Computed values

At the PBEsol level, Sn substituting for Ga (14-fold site) in YPd4Ga8 in I4/mmm (3.12% Sn) shows a mean density of states in a window of roughly ±0.4 eV centred on EF of 0.335 states/eV per atom.
According to r2SCAN, a Zn-for-Co substitution (ZnCo) in CoPdNi2 in P4/mmm (substitution level 1/8) has a mean density of states in a window of roughly ±0.4 eV centred on EF of 1.009 states/eV per atom, a spin polarization ratio near the Fermi energy of -66.91 %, a total spin moment ms of the cell of 26.44 μB and a largest local spin magnetic moment μ_spin of 2.074 μB.
According to r2SCAN, Sb substituting for As in VPd5As in P4/mmm (1 in 4) has a mean density of states in a window of roughly ±0.4 eV centred on EF of 0.512 states/eV per atom, a spin polarization ratio near the Fermi energy of 56.55 %, a total spin moment ms of the cell of 8.528 μB and a largest local spin magnetic moment μ_spin of 2.078 μB.
According to PBEsol, a Pd-for-Ni substitution (PdNi) (site 3 of 3) in Pt6Ni5P in Immm (x_Pd = 6.67%) has a mean density of states in a window of roughly ±0.4 eV centred on EF of 1.291 states/eV per atom, a spin polarization ratio near the Fermi energy of -37.41 %, a total spin moment ms of the cell of 11.38 μB and a largest local spin magnetic moment μ_spin of 0.703 μB.
According to PBEsol, a Cu-for-Ru substitution (CuRu) (site 1 of 4) in Ru4Ir5Co3 in P3m1 (x_Cu = 25%) has a mean density of states in a window of roughly ±0.4 eV centred on EF of 1.065 states/eV per atom, a spin polarization ratio near the Fermi energy of -3.90 %, a total spin moment ms of the cell of 4.661 μB and a largest local spin magnetic moment μ_spin of 1.440 μB.
At the HSE06 level, a neutral In-on-Sc antisite in MgSc2InN in P4/mmm (30-atom cell) shows a mean density of states in a window of roughly ±0.4 eV centred on EF of 0.142 states/eV per atom.
According to r2SCAN, an Ag-for-Ni substitution (AgNi) in Hf2NiAsP in P6_3/mmc (substitution level 1/6) has a mean density of states in a window of roughly ±0.4 eV centred on EF of 0.283 states/eV per atom.
According to LDA, YCu2Ga2 in Fmmm has a mean density of states in a window of roughly ±0.4 eV centred on EF of 0.471 states/eV per atom.
At the r2SCAN+rVV10 level, Ba3ZrRu2O9 in P6_3/mmc shows a mean density of states in a window of roughly ±0.4 eV centred on EF of 0.461 states/eV per atom.
At the HSE06 level, Nb substituting for Ti in Ti2ZnN in P63/mmc (1 in 16) shows a mean density of states in a window of roughly ±0.4 eV centred on EF of 0.359 states/eV per atom.
At the SG4 level, A15 V3Pd shows a mean density of states in a window of roughly ±0.4 eV centred on EF of 1.362 states/eV per atom.
According to PBEsol, neutral antisite Cu on the Pt sublattice (CuPt) (next to 3 Au, 6 Cu and 3 Pt) in Pt3Au2Cu4 in C2/m (36-atom supercell) has a mean density of states in a window of roughly ±0.4 eV centred on EF of 0.453 states/eV per atom.
According to PBEsol, InAuAs2 in C2/m has a mean density of states in a window of roughly ±0.4 eV centred on EF of 0.245 states/eV per atom.
At the PBEsol level, a B-for-Si substitution (B_Si) in V2Si2O7 in C2/m (substitution level 1/6) shows a mean density of states in a window of roughly ±0.4 eV centred on EF of 0.434 states/eV per atom, a spin polarization ratio near the Fermi energy of 99.87 %, a total spin moment ms of the cell of 11 μB and a largest local spin magnetic moment μ_spin of 1.532 μB.
At the N12 level, neutral interstitial O (O_i) in RaPtBiO6 in P312 (27-atom supercell) shows a mean density of states in a window of roughly ±0.4 eV centred on EF of 0.719 states/eV per atom.
According to PBEsol, Zn substituting for Ga (site 1 of 3) in Sr2Au3Ga4Sb in C222 (1 in 12) has a mean density of states in a window of roughly ±0.4 eV centred on EF of 0.399 states/eV per atom.
At the r2SCAN+SOC level, a neutral Zr vacancy (next to 5 Ge, 6 Pd and 4 Zr) in ZrPdGe in P21/m (36-atom cell) (remark: doubtful: the average over energy may be far from the value at the Fermi level itself, and can even change the other way) shows a mean density of states in a window of roughly ±0.4 eV centred on EF of 0.347 states/eV per atom.
At the vdW-DF2 level, Hf3Ge2 in P4/mbm shows a mean density of states in a window of roughly ±0.4 eV centred on EF of 0.666 states/eV per atom.
At the LDA level, a Si-for-Al substitution (SiAl) in Zr2InAl in P4/mmm (substitution level 1/8) shows a mean density of states in a window of roughly ±0.4 eV centred on EF of 0.664 states/eV per atom.
According to LDA, skutterudite rhodium triphosphide has a mean density of states in a window of roughly ±0.4 eV centred on EF of 0.137 states/eV per atom.
At the r2SCAN+D3(BJ) level, Si substituting for Ga (5-fold site) in SrPtGa3 in C2/c (1 in 18) shows a mean density of states in a window of roughly ±0.4 eV centred on EF of 0.298 states/eV per atom.
At the PBEsol level, a Hg-for-In substitution (HgIn) (14-fold site) in Ca4MgIn3 in R-3m (substitution level 1/12) shows a mean density of states in a window of roughly ±0.4 eV centred on EF of 0.517 states/eV per atom.
At the SOGGA level, V6AlSn in Pm-3 shows a mean density of states in a window of roughly ±0.4 eV centred on EF of 1.436 states/eV per atom.
According to r2SCAN+SOC, Sn substituting for Bi in Ti2Bi in I4/mmm (1 in 10) has a mean density of states in a window of roughly ±0.4 eV centred on EF of 1.138 states/eV per atom.
At the PBEsol level, a Ru-for-Fe substitution (Ru_Fe) in VFeIrPt in Pmmm (substitution level 1/8) (remark: doubtful) shows a mean density of states in a window of roughly ±0.4 eV centred on EF of 0.828 states/eV per atom, a spin polarization ratio near the Fermi energy of -30.94 %, a total spin moment ms of the cell of 10.12 μB and a largest local spin magnetic moment μ_spin of 2.261 μB.
At the PBEsol level, neutral antisite Zn on the Hf sublattice (ZnHf) in HfZnGa6 in P4/mmm (32-atom supercell) shows a mean density of states in a window of roughly ±0.4 eV centred on EF of 0.388 states/eV per atom.
According to r2SCAN, a neutral Ca vacancy (VCa) (20-fold site) in Ca3Pt6PdB2 in C2/m (36-atom supercell) has a mean density of states in a window of roughly ±0.4 eV centred on EF of 0.314 states/eV per atom.
At the PBEsol level, a Si-for-C substitution (SiC) in TiNb4C4 in I4/m (substitution level 1/16) shows a mean density of states in a window of roughly ±0.4 eV centred on EF of 0.443 states/eV per atom.
At the r2SCAN level, neutral antisite Cu on the Al sublattice (CuAl) in CuZn2Al in I4/mmm (36-atom supercell) shows a mean density of states in a window of roughly ±0.4 eV centred on EF of 0.308 states/eV per atom.
At the MS-PBEl level, Ga substituting for In in AgInSn in F-43m (1 in 8) (remark: doubtful) shows a mean density of states in a window of roughly ±0.4 eV centred on EF of 0.327 states/eV per atom.
According to r2SCAN+rVV10, P substituting for Se (site 2 of 2) in Pt3Se4 in R-3m (1 in 16) has a mean density of states in a window of roughly ±0.4 eV centred on EF of 0.295 states/eV per atom.
At the PBEsol level, Zr3Ti2Pt in Cmmm shows a mean density of states in a window of roughly ±0.4 eV centred on EF of 1.223 states/eV per atom and a ΔH_mix relative to Ti5Pt (Cmmm) and Zr5Pt (Cmmm) of 13.78 meV atom⁻¹.